Simulation summary

LuLaTe6, point defect Se_Te (next to 1 La and 4 Lu) in a sheet, doped with 8.33% selenium, biaxially strained in-plane by +2.4%; GGA-PBEsol; work function: 5.13 eV
LiLaTi2O6 [Pmm2, #25], point defect Nb_Ti, substitution level 1/8; r²SCAN; ΔE_sub: 1.63 eV
zinc-blende InSb [F-43m], (110) surface, 11.5 Å film; GGA-PBEsol; electron affinity (EA): 3.97 eV; vs measured: electron affinity 4.59 eV (single crystal, (110) face, photoelectric threshold minus gap)
Ga3Al3P5As [P1, #1], neutral point defect Vac_P (site 2 of 5), 24-atom supercell, elemental reference states; MACE-MPA-0 (machine-learned potential); formation energy: 2.89 eV
In2GaNSb2 [I-4m2, #119], (100) surface plane, film thickness 6.1 Å; GGA-PBEsol; N(E) within ~0.2 eV of E_F: 0.207 states/eV per atom
boron phosphide [P6_3/mmc, #194], two-dimensional (2D) nanosheet, thickness 1 layer; rev-vdW-DF2; average nearest-neighbor distance: 1.854 angstrom; thickness between the outermost atoms: 0.000 angstrom; unit cell dimension a: 3.211 angstrom
InAl2P3 [P3m1, #156]; r²SCAN (remark: doubtful: it includes the strain energy of another functional's geometry); formation energy from the elements: -0.59 eV per atom
MgCd2O3 [P-3m1, #164]; DFT-LDA; computed band-gap energy: 0.45 eV
LiHgP [R3m, #160], point defect Se_P, 25% Se-doped, under +3% (111) epitaxial strain; r²SCAN; computed ε(lowest unoccupied) − ε(highest occupied): 0.000 eV
γ-magnesium orthosilicate, point defect Sn_Si, substitution level 1/8; DFT-LDA; computed max. energy gap near E_F: 3.606 eV; computed ε(lowest unoccupied) − ε(highest occupied): 3.606 eV; vs measured: undoped Mg2SiO4 (forsterite, Pnma): optical gap 7.5 eV (single crystal, onset of absorption, possibly excitonic, band gap may be higher, optical transmission)
SrAl2Si2 [P-3m1], neutral Sr vacancy, 30-atom cell, from the pure elements; PET-OMat-S (machine-learned potential); formation energy: 3.15 eV
anti-CdCl2-type Cs2O [R-3m], (11-20) surface, 18.6 Å film; GGA-PBEsol; E_vac − E_VBM: 2.23 eV
In4GaAlN6 [Cm, #8], (010) surface plane, film thickness 10.2 Å; r²SCAN; surface formation energy: 1.67 J/m^2
SnGe4SeTe4 [Cm], neutral Se-on-Ge antisite (site 3 of 4), 30-atom cell; HSE; computed max. energy gap near E_F: 0.444 eV; computed ε(lowest unoccupied) − ε(highest occupied): 0.000 eV
VN [P63mc], (11-20) surface, 5.9 Å film; BLYP; N(E) within ~0.2 eV of E_F: 0.702 states/eV per atom
zinc [Cmcm, #63]; GGA-PBEsol; unit cell dimension a: 2.589 angstrom; lattice constant b: 4.512 angstrom; c: 4.890 angstrom; crystal density: 7.604 g cm⁻³; average nearest-neighbor distance: 2.589 angstrom; average distance d_avg from Zn to the 12 nearest atoms: 2.732 angstrom; vs measured: Zn (hexagonal close-packed, P63/mmc): density 7.14 g/cm³